Calculated properties

Q: What does PET-OMat-S (machine-learned potential) give for Fe₅Ni₃Ir₃Ga (space group C2, no. 5)?
A: The E_f is -0.10 eV atom⁻¹.